{"compound": "Mo2V2O11", "space_group": "C2/m", "method": "HSE06", "computed minimum direct energy gap [eV]": 2.28}
{"compound": "Pt2PdCo", "space_group": "R3m", "method": "r2SCAN", "density [g/cm^3]": 16.12, "formation energy with respect to competing phases [meV/atom]": 87, "atomisation energy per atom [eV atom⁻¹]": 5.09, "density of states at the Fermi level [per eV per atom]": 0.86}
{"compound": "SnHfSe3(100) surface", "space_group": "Pnma", "method": "r²SCAN+rVV10", "surface energy γ [J/m2]": 0.30}
{"compound": "B1 CdS", "method": "r²SCANh", "computed energy band gap [eV]": 1.33, "measured": "CdS (hexagonal (greenockite)): band gap 2.42 eV (direct)"}
{"compound": "Sr6Ce2O9", "space_group": "Cmcm", "system": "gap: HSE06, wavelength: 589, thickness: 500", "method": "r²SCAN with independent particles and HSE06's gap", "spread of the absorption onset energy E_onset between polarisations [eV]": 0.16, "α at λ = 589 nm [per μm]": 0.00, "theoretical maximum solar cell efficiency for a film 500 nm thick [%]": 10.0, "ε∞ (IPA)": 3.43}
{"compound": "K4Mo2O6S2·3H2O", "space_group": "C2/c", "method": "r2SCAN", "bulk elastic modulus [GPa]": 23}
{"compound": "Ni2In-type AlZr2(10-10) surface", "method": "r2SCAN", "surface energy γ [J/m2]": 1.95}
{"compound": "V3RhO9", "space_group": "P63/mmc", "method": "r2SCAN", "cell volume per atom [Å^3/atom]": 19.5}
{"compound": "OsInGa", "space_group": "Fdd2", "system": "(110) surface", "method": "r²SCAN+rVV10", "surface energy γ [J/m2]": 1.55}
{"compound": "Sb2SiO5", "space_group": "C2/c", "method": "HSE06", "computed minimum direct energy gap [eV]": 4.61, "computed band-gap energy (incl. SOC) [eV]": 4.59, "density [g/cm^3]": 5.15, "formation energy with respect to competing phases [meV/atom]": 54}
{"compound": "Zr8Rh4B19", "space_group": "P-3m1", "method": "r2SCAN", "cell volume per atom [Å^3/atom]": 10.4}
{"compound": "HfY14CaON15", "space_group": "P4/mmm", "method": "r²SCAN+rVV10", "surface energy of the most stable facet and termination [J/m2]": 0.92, "WF of the most easily formed facet in its most stable termination [eV]": 1.28}
{"compound": "CrFe8Ba7As16O44", "space_group": "Pm", "method": "r²SCAN+U", "shear elastic modulus [GPa]": 33, "Young's modulus of elasticity [GPa]": 84}
{"compound": "Fe10KGe4As", "space_group": "P4/m", "method": "r2SCAN", "bulk elastic modulus [GPa]": 94}
{"compound": "BeTa", "space_group": "Cmcm", "method": "r2SCAN", "total magnetic moment per atom [Bohr magnetons per atom]": 0.00}
{"compound": "LuSb3Se6(001) surface", "space_group": "P21/c", "system": "slab: large", "method": "the study of adsorption in HSE06 (starting from r²SCAN+rVV10's structures)", "CO adsorption energy (HSE06) [eV]": -0.43}
{"compound": "InAlP2", "space_group": "Pna21", "system": "Si on P's site", "method": "r²SCAN, against HSE06's band edges", "acceptor ionization energy [eV]": 0.61, "depth ΔE of the deepest defect level from the closer of Ec and Ev [eV]": 0.61}
{"compound": "V12Li5O30", "space_group": "C2/m", "method": "r2SCAN", "bulk elastic modulus [GPa]": 97}
{"compound": "BiLi7Te2", "space_group": "Immm", "method": "r²SCAN+rVV10", "total magnetic moment per atom [Bohr magnetons per atom]": 0.00}
{"compound": "ZnPSe2S(001) surface", "space_group": "C2/m", "method": "r2SCAN", "E_vac − E_VBM [eV]": 5.94}
{"compound": "Mn10Cr3Si5", "space_group": "I4mm", "method": "r2SCAN", "maximum local magnetic moment [μ_B]": 3.62, "μ0M [T]": 0.16, "modulus of the electron spin polarization P(EF) [%]": 29}
{"compound": "Cu4Rh2Rb2P5", "space_group": "I4/mmm", "method": "r2SCAN", "total magnetic moment per atom [Bohr magnetons per atom]": 0.00}
{"compound": "BiAs3O9", "space_group": "P-3m1", "method": "HSE06", "computed energy band gap [eV]": 4.47}
{"compound": "Na3CuGeSi3", "space_group": "Pmn21", "method": "r2SCAN", "total magnetic moment per atom [Bohr magnetons per atom]": 0.00}